DFT results

- tetragonal Nb4N3 (space group #139), O at an interstitial site, O kicks out one N and occupies its site, O2 partial pressure of 1 bar, neglecting compound formation: r2SCAN (remark: not checked against measurements; the lowest interstitial has a host atom off its site, which may take a high barrier to reach; in the undisturbed crystal it would dissolve less, bind to vacancies more strongly and perhaps move faster; beyond the dilute limit, so only a formal value) log10 of the oxygen solubility (atoms per host atom) at 100 °C 31.2, log10 of the oxygen solubility (atoms per host atom) at 400 °C 15.3, log10 of the oxygen solubility (atoms per host atom) at 800 °C 8.1